First-principles data

PBEsol predicts that iron (I4/mmm, tetragonal) has a density of states within about 0.4 eV of the Fermi energy of 1.317 states/eV per atom and a highest spin moment of any atom of 1.565 μ_B. Experimentally, Fe (fcc, Fm-3m) has an ordered moment of 0.7 μB (for Fe, metastable fcc phase). PBE predicts that SiMo4Ge7 (Pm) (+1% biaxial strain in the (001) plane) has a density of states within about 0.4 eV of the Fermi energy of 0.151 states/eV per atom, a strain energy of 3.190 meV per atom and a mean in-plane stress (negative in compression) of 3.200 GPa. LDA predicts that InAlBN3 (P-3m1, trigonal) (keeping the GaAlBN3 lattice) has a density of states within about 0.4 eV of the Fermi energy of 0.136 states/eV per atom. rSCAN predicts that palladium(II) selenide (P42/m, tetragonal) has a density of states within about 0.4 eV of the Fermi energy of 0.180 states/eV per atom. revTPSS predicts that Ti2Pd2GeSi (Pmn21) (on the lattice of Ti2Ni2GeSi) (remark: doubtful: the average over energy may be far from the value at the Fermi level itself, and can even change the other way) has a density of states within about 0.4 eV of the Fermi energy of 0.370 states/eV per atom. PBE predicts that Co2Ni2SnSi7 (Fmm2) (on the lattice of Co2Ni2Si7Ge) has a density of states within about 0.4 eV of the Fermi energy of 0.207 states/eV per atom. r2SCAN gives ZrTi3Nb2N6 (P4/mmm) (+4.5% uniaxial strain along [100], other dimensions held) a density of states within about 0.4 eV of the Fermi energy of 0.468 states/eV per atom, a strain energy of 30.77 meV per atom and a longitudinal stress in uniaxial tension (+) or compression (−) of 20.25 GPa. PBE gives InNa3O2 (Pmmm, orthorhombic) a density of states within about 0.4 eV of the Fermi energy of 0.248 states/eV per atom.